crystal	symmetry	case	functional	remark	result
BaCaO2	Pnma, no. 62	antisite Ca on the Ba sublattice (Ca(Ba)), in the growth that favours it most	r²SCAN with HSE06 band edges	-	defect formation enthalpy with the Fermi energy at midgap 0.86 eV
ErCuS2	Pnma	F on S's site, site 4c at 0.3 0.25 0.26	HSE	4f levels left out	(1+/1-) transition level above the valence band 2.36 eV; (1+/1-) transition level below the conduction band 0.30 eV
(111) LaNiSb surface	F-43m, no. 216	top layer La, then Ni, from the bulk band edges	r²SCAN	-	E_vac − E_CBM 2.01 eV
(112) AgAuF4 surface	I4/mcm, no. 140	top layer F, then 2 F, from the bulk band edges	HSE	-	E_vac − E_CBM 5.80 eV
Li3Zn2SbO6	C2/m	O vacancy, site 4i at 0.26 0 0.73	r²SCAN with HSE06 band edges	further charges may be stable	unpaired electron number in the q = +2 state 0.00; unpaired electron number in the q = +1 state 1; unpaired electron number in the q = 0 state 0.00
Sr5SeS4	C2/m	F on S's site, site 4i at 0.2 0 0.3, in the growth that favours it most	r²SCAN+rVV10 with HSE06 band edges	further charges may be stable	defect formation enthalpy with the Fermi energy at midgap -0.35 eV
ThNI	P4/nmm, no. 129	antisite N on the I sublattice (N(I))	r²SCAN+rVV10 with HSE06 band edges	-	unpaired electron number in the q = +4 state 0.00; unpaired electron number in the q = +2 state 0.00; unpaired electron number in the q = +1 state 1; unpaired electron number in the q = 0 state 0.00; unpaired electron number in the q = -2 state 0.00
chalcopyrite AgAlTe2	-	antisite Te on the Al sublattice (Te(Al))	HSE	further charges may be stable	(1+/0) donor level above the valence band 0.59 eV; (1+/0) donor level below the conduction band 1.52 eV; (0/1-) acceptor level above the valence band 0.88 eV; (0/1-) acceptor level below the conduction band 1.23 eV; (1-/3-) transition level above the valence band 1.84 eV; (1-/3-) transition level below the conduction band 0.27 eV
GaSb	-	N migration by the interstitial mechanism, zinc-blende, charge -1	HSE	r2SCAN's barrier changed by -0.35 eV from the smaller supercell to the larger, so it may not be converged in the cell's size; The final single points moved r2SCAN's barrier by +0.31 eV, so it depends on the k-points, or on which electronic state a run finds	3D migration barrier 1.27 eV
AgInP2O7	P21/c	(001) surface, ending in half a plane of O over half a plane of O, P, P, O, O, half a plane of O, half a plane of O, O, Ag, 2 In, Ag, O, 2 O, 2 O, O, O, P, P, P, P, O, O, 2 O, 2 O and O	r²SCAN	-	Δz of surface O (positive away from the slab center) -0.03 angstrom
Ca2AlTaO6	P21/c	(010) surface, ending in half a plane of O over half a plane of O, Ca, O, AlTa, O, Ca and 2 O, from the bulk band edges	HSE	-	valence band maximum below the vacuum level 8.56 eV
(010) Sr2YGaTe5 surface	Cmc21, no. 36	top layer half a layer of Te, then Te	r²SCAN+rVV10	-	Δz of surface Te (positive away from the slab center) -0.05 angstrom
(10-1) Sr2SiTe2S2 surface	P21/m, no. 11	top layer Sr, then Te, from the bulk band edges	r²SCAN+rVV10	-	E_vac − E_CBM 2.81 eV
(1-10) Ag2AsPSe4 surface	P1, no. 1	top layer Se, then As, Se and Ag, from the bulk band edges	r²SCAN+rVV10	-	E_vac − E_CBM 4.00 eV
BiMnO(PO4)	P21/c, no. 14	(010)-oriented surface, top layer O, then O, from the bulk band edges	HSE	-	valence band maximum below the vacuum level 7.36 eV
YMg10Ag2	Fmmm	(001) surface, ending in half a plane of Mg over 2 Mg and 2 Mg	r²SCAN	-	WF 3.39 eV